## Ba2Y2O5 (space group C2/m)
r²SCAN results
static ε<sub>r</sub>: 17

## SrAu2GeSe2S2 (space group C2)
r2SCAN and r2SCAN+rVV10 results
static ε<sub>r</sub>: 15

## sulvanite-type Cu<sub>3</sub>NbTe<sub>4</sub>
r2SCAN and r2SCAN+rVV10 results
static ε<sub>r</sub>: 10

## Bi1 Mg2 O6 V1 (space group Pnma)
r²SCAN results
static ε<sub>r</sub>: 12

## F6 K2 Ti1 (space group P-3m1)
r²SCAN results
static ε<sub>r</sub>: 8

## Ca2 F2 Mg5 O22 Si8 (space group C2/m)
r²SCAN results
static ε<sub>r</sub>: 6

## Na2 O3 Sn1 (space group C2/c)
r²SCAN results
static ε<sub>r</sub>: 9

## Cu1 Ge1 In1 Se4 (space group I-4)
r2SCAN and r2SCAN+rVV10 results
static ε<sub>r</sub>: 11